* interstitial hydrogen near the SiO₂/Si(110) heterointerface, 1.5 Å deep in the Si from interface 1, bonds to 2 Si at charge +1 vs. 1 Si at charge -1: HISS (remark: one site in one model; a metastable level in HSE06; its depth differs with its charge; the same calculation in HSE06 missed its lab check) trap energy E_T − E_V for the 0/-1 transition, referenced to the Si valence band 1.06 eV
* β-Si₃N₄(0001) surface with 6.0 NH₂ and 6.0 NH groups per nm², etch step (*N)2(*NH)SiF + H2O(g) → (*N)(*NH)SiF(OH) + *NH (H2O breaking the Si-N back bond (to *N)), cell area 1.50 nm²: rev-vdW-DF2//r2SCAN+rVV10 (remark: r2SCAN+rVV10 missed its lab check on barriers; a lower path may exist) energy barrier from the adsorbed state 2.45 eV, E_TS − E_separated reactants 2.05 eV, barrier height for the reverse reaction 1.65 eV
* InMe3 adsorbed on chlorinated monoclinic HfO2(-111), with 2.3 terminal Cl and 6.9 bridging Cl per nm², intact molecule, surface coverage 0.76 nm^-2: ωB97M-V//r2SCAN+rVV10 (remark: not checked against measurements; at best metastable, as a reacted form is lower in r2SCAN+rVV10) adsorption energy, defined as E(adsorbate/surface) − E(surface) − E(free adsorbate) -0.62 eV
* the gas-phase ligand exchange TaCl5 + AlH3 → TaHCl4 + AlH2Cl: PW6B95-D3(BJ)//ωB97X-D3(BJ) (remark: not checked against measurements) Δ_rH(298 K) -39.8 kJ mol⁻¹